According to r²SCAN, tetragonal ThPt2 (No. 139) has a unscreened plasma energy of free electrons of 5.20 eV, a least unscreened plasma energy over polarisations of 4.30 eV, a lowest plasmon of 1.02 eV, a width of clear window above plasmon of 0.00 eV, a sunlight absorbed by an opaque piece of 48 % and a daylight through a 10 nm film of 20 %.
At the r²SCAN level, tetragonal Sc3Ni2Cu (No. 123) shows a unscreened plasma energy of free electrons of 5.84 eV, a least unscreened plasma energy over polarisations of 5.00 eV, a lowest plasmon of 13.80 eV, a plasmonic quality −ε1/ε2 at 633 nm of 0.16, a sunlight absorbed by an opaque piece of 40 % and a daylight through a 10 nm film of 50 %.
According to r²SCAN, cubic YMgAgGa (No. 216) has a unscreened plasma energy of free electrons of 5.32 eV, a lowest plasmon of 12.70 eV, a sunlight absorbed by an opaque piece of 42 %, a daylight through a 10 nm film of 24 % and a mean interband ε2 from 800 to 2500 nm of 21.
At the r²SCAN level, PdAuGa2 (C2/m) shows a unscreened plasma energy of free electrons of 7.63 eV, a least unscreened plasma energy over polarisations of 5.78 eV, a lowest plasmon of 12.23 eV, a plasmonic quality −ε1/ε2 at 633 nm of 0.96, a sunlight absorbed by an opaque piece of 30 % and a daylight through a 10 nm film of 43 %.
According to r²SCAN, tetragonal HfNbRu2 (No. 123) has a unscreened plasma energy of free electrons of 5.15 eV, a least unscreened plasma energy over polarisations of 4.99 eV, a lowest plasmon of 17.55 eV, a sunlight absorbed by an opaque piece of 42 %, a daylight through a 10 nm film of 16 % and a width of hyperbolic range of 0.00 eV.
According to r²SCAN, tetragonal BaAu2SnGe (No. 129) has a unscreened plasma energy of free electrons of 4.71 eV, a least unscreened plasma energy over polarisations of 2.78 eV, a lowest plasmon of 11.15 eV, a plasmonic quality −ε1/ε2 at 633 nm of 0.28, a sunlight absorbed by an opaque piece of 39 % and a daylight through a 10 nm film of 32 %.
At the r²SCAN level, orthorhombic Nb3Co5 (No. 65) shows a unscreened plasma energy of free electrons of 2.99 eV, a least unscreened plasma energy over polarisations of 2.82 eV, a lowest plasmon of 17.34 eV, a sunlight absorbed by an opaque piece of 43 %, a daylight through a 10 nm film of 16 % and a width of hyperbolic range of 0.00 eV.
At the r²SCAN level, Ni8Al2As (Immm) shows a unscreened plasma energy of free electrons of 3.77 eV, a least unscreened plasma energy over polarisations of 3.05 eV, a lowest plasmon of 17.23 eV, a plasmonic quality −ε1/ε2 at 633 nm of 0.38, a sunlight absorbed by an opaque piece of 38 % and a daylight through a 10 nm film of 30 %.
According to r²SCAN, tetragonal Rh3Zn2 (No. 123) has a unscreened plasma energy of free electrons of 4.95 eV, a least unscreened plasma energy over polarisations of 2.99 eV, a plasmonic quality −ε1/ε2 at 633 nm of 0.43, a sunlight absorbed by an opaque piece of 29 %, a daylight through a 10 nm film of 22 % and a width of hyperbolic range of 0.00 eV.
According to r²SCAN, orthorhombic trinickel phosphide (No. 63) has a unscreened plasma energy of free electrons of 4.10 eV, a least unscreened plasma energy over polarisations of 3.25 eV, a lowest plasmon of 21.05 eV, a plasmonic quality −ε1/ε2 at 633 nm of 0.21, a sunlight absorbed by an opaque piece of 42 % and a daylight through a 10 nm film of 30 %.
According to r²SCAN, orthorhombic ZrCu6Ga6 (No. 71) has a unscreened plasma energy of free electrons of 5.14 eV, a least unscreened plasma energy over polarisations of 5.05 eV, a lowest plasmon of 15.26 eV, a plasmonic quality −ε1/ε2 at 633 nm of 0.01, a sunlight absorbed by an opaque piece of 38 % and a daylight through a 10 nm film of 20 %.
According to r²SCAN, orthorhombic Sc3Ni4Zn4 (No. 71) has a unscreened plasma energy of free electrons of 3.72 eV, a least unscreened plasma energy over polarisations of 3.01 eV, a lowest plasmon of 13.09 eV, a plasmonic quality −ε1/ε2 at 633 nm of 0.42, a sunlight absorbed by an opaque piece of 32 % and a daylight through a 10 nm film of 22 %.